PBEsol on HSE06 geometries predicts that a copper substitutional ($\mathrm{Cu_{C}}$) in cubic C (Fd-3m) (charge +1, spin 1, about C3v symmetry, nucleus: C with 3 C at 1.49 to 1.52 Å and 1 Cu at 1.79 Å, 1.79 Å from the atom with the most spin, mean of 3 alike) has an isotropic ¹³C hyperfine coupling constant of 15.4 MHz, an axial component b of the carbon-13 hyperfine tensor (A∥ = a + 2b) of 18.5 MHz and a local spin population from Voronoi analysis of 0.298 electrons.
PBEsol on HSE06 geometries gives Fe on Si's site in 4H-SiC (P63mc) (4H polytype, charge +2, spin 1, on the hexagonal site of Si, about C3v symmetry, nucleus: C with 1 Fe at 1.91 Å and 3 Si at 1.92 to 1.93 Å, 1.91 Å from the atom with the most spin) (remark: may be spin-contaminated) an isotropic ¹³C hyperfine coupling constant of -5.45 MHz, an axial component b of the carbon-13 hyperfine tensor (A∥ = a + 2b) of -2.71 MHz and a local spin population from Voronoi analysis of 0.024 electrons.